At the HSE06 on r²SCAN geometries level, crystalline BAs (F-43m) containing 3.12 Sn_B impurities per hundred B sites (1.1×10²¹ cm⁻³) (periodic neutral impurities, r2SCAN lattice of the undoped host, spin-orbit coupling neglected) (remark: this method missed its lab check) shows an E$_{F}$ − E$_{VBM}$ of 1.961 eV, an electron effective mass from the plasma frequency of 0.378 mₑ and an ω$_{p}$ (unscreened) of 2.04 eV.
According to rev-vdW-DF2, the reaction Al(CH3CH(CH2)CH3)* → Al* + CH3CH(CH2)CH3* on Al/Ru-terminated RuAl(110) (remark: this method missed its lab check) has an activation energy from the adsorbed reactant of 0.85 eV.
At the RPBE//rev-vdW-DF2 level, the surface reaction CH$_{3}$CH* → CH$_{2}$CH* + H* on aluminum-terminated D023-ZrAl$_{3}$(110) shows an activation energy from the adsorbed reactant of 1.35 eV.
According to r²SCAN+rVV10 + harmonic transition-state theory on rescaled r²SCAN geometries and vibrations, Br$_{i}$ migration in cobalt aluminide (CoAl) [#221] (remark: not checked against measurements; run without spin, though r2SCAN would give the crystal moments; the small cell strains the interstitial, raising its energy; the small cell strains the saddle, raising its energy; most of the impurity would be trapped at vacancies, so a measured diffusivity would be lower) has a base-10 logarithm of the diffusivity D (m²/s) at 100 °C of -13.8, a base-10 logarithm of the diffusivity D (m²/s) at 400 °C of -10.8, a base-10 logarithm of the diffusivity D (m²/s) at 800 °C of -9.4, an activation energy for diffusion from the Arrhenius slope at 400 °C of 0.50 eV and a log10 of the diffusion pre-exponential factor D$_{0}$ (m²/s) at 400 °C of -7.1.
At the HSE06 on r²SCAN geometries level, an In atom (bonded to 5 O; 3.30 Å from the defect) at an O vacancy holding two H (charge 0; as two H on metals; the missing O was bonded to 4 In; nearest metals In at 2.1 Å, In at 2.2 Å, In at 2.4 Å, In at 2.9 Å and In at 3.9 Å) in amorphous form of In$_{2}$O$_{3}$ (remark: such values missed their lab check, which had only other elements; a learned potential made the glass) shows a ¹¹⁵In nuclear quadrupole coupling constant (C_Q) of -126 MHz.
At the LDA level, polar Pca2₁ Hf$_{0.5}$Zr$_{0.5}$O$_{2}$ containing Ba on 3.12% of cation sites together with compensating O-site vacancies on 1.56% of O sites (film orientation (001), biaxial strain -2%, one Zr$_{16}$Hf$_{15}$BaO$_{63}$ SQS, switching path: uniform, via Pbcm, oxygen through the cation planes) (remark: the same calculation in r2SCAN+rVV10 missed its lab check; real films switch at far lower fields) shows an intrinsic coercive field from the maximum slope of the switching path, forward of 19.3 MV/cm and a homogeneous-switching coercive field from the path's steepest slope, backward of 21.7 MV/cm.
According to rev-vdW-DF2//r²SCAN+rVV10, SiH2(NHtBu)2 adsorbed on a free monolayer of MoS2, with one top S in 16 missing (molecular adsorption, coverage 0.72 nm⁻²) (remark: not checked against measurements) has an electronic adsorption energy ΔE$_{ads}$, exothermic negative of -0.68 eV.
According to HSE06, As on Ga's site with added H near the interface of Al2O3 on cation-terminated In0.5Ga0.5As(001) (9.3 Å into In$_{0.5}$Ga$_{0.5}$As from its cation-terminated (001) underside, which forms interface 2 with Al$_{2}$O$_{3}$) (remark: one site in one model; the passivant doesn't stay bonded at the defect; not checked against measurements) has an E$_{b}$ (>0 bound) vs. interstitial H at 7.3 Å in In$_{0.5}$Ga$_{0.5}$As, E$_{F}$ = E$_{VBM}$(In$_{0.5}$Ga$_{0.5}$As) of 0.35 eV, a binding energy (positive if bound) relative to interstitial H 7.3 Å into the In$_{0.5}$Ga$_{0.5}$As, Fermi level at mid-gap of In$_{0.5}$Ga$_{0.5}$As of 0.75 eV and a dissociation energy to interstitial H 7.3 Å inside the In$_{0.5}$Ga$_{0.5}$As, Fermi level at the bottom of the In$_{0.5}$Ga$_{0.5}$As conduction band of 0.94 eV.
At the r2SCAN level, Ar at a vacancy trap on the W sublattice of tungsten mononitride (WN) [#221] (Ar environment: 3 W + 7 N, off-lattice host N) (remark: rough, from a coarse k-mesh) shows a trace of the relaxation volume tensor of 9.4 Å3.
According to LAK on r²SCAN geometries, silicon-doped GaSb (F-43m) with a dopant concentration of 5.5×10²⁰ atoms/cm³ (3.12% of the gallium replaced) (periodic impurity array (q = 0), undoped r2SCAN+rVV10 latt. params., w/o SOC) (remark: the same calculation in HSE06 missed its lab check) has a calculated change in the gap between the host-like VBM and CBM on doping of -0.035 eV.
According to HSE06 on r²SCAN geometries, an O atom (bonded to 1 In and 2 Ga; 2.84 Å from the defect) at an O vacancy holding one H (charge -1; as H on metal; the missing O was bonded to 3 In and 1 Ga; nearest metals Ga at 1.7 Å, In at 2.0 Å, In at 2.4 Å, In at 2.7 Å and In at 2.9 Å) in amorphous In-Ga oxide (In:Ga = 1:1) (remark: such values missed their lab check; a learned potential made the glass; the structure isn't a minimum in HSE06; it may ionize in a larger cell; metals trap two of the electrons, and in HSE06 such forms are almost never as stable as charge +1) has a ¹⁷O quadrupole coupling constant (C_Q) of 4.41 MHz.
At the HSE06 on r²SCAN geometries level, a Ga atom (bonded to 4 O; 3.43 Å from the defect) at an O vacancy holding one H (charge +1; as H on metal; the missing O was bonded to 2 In and 2 Ga; nearest metals Ga at 1.9 Å, Ga at 2.4 Å, In at 2.4 Å, In at 2.8 Å and In at 3.4 Å) in amorphous indium gallium zinc oxide with an atomic ratio of In:Ga:Zn = 2:3:1 (remark: such values missed their lab check; a learned potential made the glass) shows a ⁷¹Ga quadrupole coupling C_Q (eQV_zz/h) of 12.0 MHz.
According to DD-PBE0 on HSE06 geometries, a defect pair of a F dopant on a C site and a Ge dopant on a Si site in 4H-silicon carbide [#186] (4H polytype, charge 0, spin 1/2, on the hexagonal site of Si and the quasi-cubic site of C, about C1 symmetry, nucleus: C with 4 Si at 1.83 to 1.88 Å, 1.83 Å from the atom with the most spin) has an isotropic ¹³C hyperfine coupling constant of 24.8 MHz, a ¹³C anisotropic hyperfine parameter b (A∥ = a + 2b) of 2.47 MHz and a spin-up minus spin-down electron count in the atom's Voronoi cell of 0.033 electrons.
According to HSE06, an Al vacancy defect in rhombohedral lanthanum aluminum oxide [#167] (total magnetic moment 3 μB for q = +2 and 2 μB for q = +1) (remark: the same atoms are lower as another defect; the spin is unsure) has a configuration-coordinate difference ΔQ between the q = +2 and q = +1 equilibrium geometries of 3.62 amu^½ Å and a max. atomic displacement, +2/+1 of 0.29 angstrom.
At the r²SCAN+rVV10 with HSE06 band edges level, Se on Te's site in ZnTe [F-43m] (with the pure elements as reservoirs) (remark: not checked against measurements) shows a defect formation energy with E$_{F}$ halfway between the VBM and CBM of -0.44 eV and a q minimizing the formation energy E$_{f}$(q) at E$_{F}$ = E$_{g}$/2 above the VBM of 0.00 e.
According to HSE06, interstitial H in amorphous In-Sn-Zn oxide (In:Sn:Zn = 4:1:1) (mean over sites) (remark: a learned potential made the glass; not checked against measurements; only 5 of 18 sites gave a value; in r2SCAN it would probably ionise first at some sites; a larger cell would probably lower r2SCAN's barrier at most sites) has an E$_{a}$,min of the single hop from H on metal to hydroxyl, q = -1 of 0.84 eV.